Computed values

| formula | symmetry | measured | functional | result |
|---|---|---|---|---|
| YZr2Co3 | P4/mmm, no. 123 | - | r2SCAN meta-GGA | ωp 3.79 eV; rms band velocity at the Fermi level 4.93 ×10⁵ m/s; ρλ 17.9 ×10⁻¹⁶ Ω m²; minimum plasma frequency 2.86 eV; largest principal plasma frequency 4.18 eV; ρλ along the most favorable axis 15.0 ×10⁻¹⁶ Ω m² |
| Sr2CaPd2Pt7 | R-3m, no. 166 | - | r2SCAN meta-GGA | ωp 3.50 eV; rms band velocity at the Fermi level 4.07 ×10⁵ m/s; ρλ 18.1 ×10⁻¹⁶ Ω m²; minimum plasma frequency 1.81 eV; largest principal plasma frequency 4.09 eV; ρλ along the most favorable axis 13.6 ×10⁻¹⁶ Ω m² |
| Ca3Ir3Si8 | F-43m, no. 216 | - | r2SCAN meta-GGA | ωp 1.45 eV; rms band velocity at the Fermi level 2.22 ×10⁵ m/s; ρλ 55.5 ×10⁻¹⁶ Ω m²; transport spin polarization 10 % |
| Mn2VGa | P4/mmm, no. 123 | - | r2SCAN meta-GGA | ωp 3.75 eV; rms band velocity at the Fermi level 4.94 ×10⁵ m/s; ρλ 19.2 ×10⁻¹⁶ Ω m²; minimum plasma frequency 3.51 eV; largest principal plasma frequency 4.19 eV; ρλ along the most favorable axis 15.5 ×10⁻¹⁶ Ω m² |
| Cu | P6/mmm, no. 191 | Cu (Fm-3m): plasma energy 9 eV (approximate, Drude plasma energy) | r2SCAN meta-GGA | ωp 8.30 eV; rms band velocity at the Fermi level 10.3 ×10⁵ m/s; ρλ 7.46 ×10⁻¹⁶ Ω m²; minimum plasma frequency 8.19 eV; largest principal plasma frequency 8.36 eV; ρλ along the most favorable axis 7.24 ×10⁻¹⁶ Ω m² |
| La2MgSi3 | Fmmm, no. 69 | - | r2SCAN meta-GGA | ωp 2.34 eV; rms band velocity at the Fermi level 4.24 ×10⁵ m/s; ρλ 40.3 ×10⁻¹⁶ Ω m²; minimum plasma frequency 2.09 eV; largest principal plasma frequency 2.65 eV; ρλ along the most favorable axis 32.4 ×10⁻¹⁶ Ω m² |
| Zr5Ru4Ga | P4/mmm, no. 123 | - | r2SCAN meta-GGA | ωp 2.80 eV; rms band velocity at the Fermi level 3.34 ×10⁵ m/s; ρλ 23.0 ×10⁻¹⁶ Ω m²; minimum plasma frequency 2.44 eV; largest principal plasma frequency 2.96 eV; ρλ along the most favorable axis 22.1 ×10⁻¹⁶ Ω m² |
| ScAu2 | I4/mmm, no. 139 | - | r2SCAN meta-GGA | ωp 4.61 eV; rms band velocity at the Fermi level 6.70 ×10⁵ m/s; ρλ 16.2 ×10⁻¹⁶ Ω m²; minimum plasma frequency 4.19 eV; largest principal plasma frequency 4.81 eV; ρλ along the most favorable axis 15.8 ×10⁻¹⁶ Ω m² |
| YNiSi | Pnma | - | r2SCAN meta-GGA | ωp 3.42 eV; rms band velocity at the Fermi level 3.67 ×10⁵ m/s; ρλ 16.2 ×10⁻¹⁶ Ω m²; minimum plasma frequency 2.77 eV; largest principal plasma frequency 4.35 eV; ρλ along the most favorable axis 9.86 ×10⁻¹⁶ Ω m² |
| Nb3Au2 | I4/mmm, no. 139 | - | r2SCAN meta-GGA | ωp 4.22 eV; rms band velocity at the Fermi level 4.27 ×10⁵ m/s; ρλ 12.4 ×10⁻¹⁶ Ω m²; minimum plasma frequency 3.53 eV; largest principal plasma frequency 4.53 eV; ρλ along the most favorable axis 10.9 ×10⁻¹⁶ Ω m² |
| TiFeAl | Pnma | - | r2SCAN meta-GGA | ωp 2.32 eV; rms band velocity at the Fermi level 2.55 ×10⁵ m/s; ρλ 26.7 ×10⁻¹⁶ Ω m²; minimum plasma frequency 2.02 eV; largest principal plasma frequency 2.56 eV; ρλ along the most favorable axis 22.8 ×10⁻¹⁶ Ω m² |
| CaMgSn | Pnma, no. 62 | - | r2SCAN meta-GGA | ωp 0.44 eV; rms band velocity at the Fermi level 2.47 ×10⁵ m/s; ρλ 681 ×10⁻¹⁶ Ω m²; minimum plasma frequency 0.35 eV; largest principal plasma frequency 0.50 eV; ρλ along the most favorable axis 579 ×10⁻¹⁶ Ω m² |
| Na2CaLuF8 | I-4m2, no. 119 | - | r2SCAN meta-GGA | ωp 1.18 eV; rms band velocity at the Fermi level 1.16 ×10⁵ m/s; ρλ 43.4 ×10⁻¹⁶ Ω m²; minimum plasma frequency 1.01 eV; largest principal plasma frequency 1.25 eV; ρλ along the most favorable axis 39.3 ×10⁻¹⁶ Ω m² |
| ZrNiIr | P6_3/mmc, no. 194 | - | r2SCAN meta-GGA | ωp 4.42 eV; rms band velocity at the Fermi level 4.61 ×10⁵ m/s; ρλ 12.3 ×10⁻¹⁶ Ω m²; minimum plasma frequency 4.15 eV; largest principal plasma frequency 4.90 eV; ρλ along the most favorable axis 9.98 ×10⁻¹⁶ Ω m² |
| UAs | R-3m | - | r2SCAN meta-GGA | ωp 2.70 eV; rms band velocity at the Fermi level 3.39 ×10⁵ m/s; ρλ 29.1 ×10⁻¹⁶ Ω m²; minimum plasma frequency 2.51 eV; largest principal plasma frequency 2.79 eV; ρλ along the most favorable axis 27.5 ×10⁻¹⁶ Ω m² |
| Y3BBi | Cmmm, no. 65 | - | r²SCAN+rVV10 | ωp 2.18 eV; rms band velocity at the Fermi level 3.34 ×10⁵ m/s; ρλ 36.5 ×10⁻¹⁶ Ω m²; minimum plasma frequency 2.03 eV; largest principal plasma frequency 2.42 eV; ρλ along the most favorable axis 29.5 ×10⁻¹⁶ Ω m² |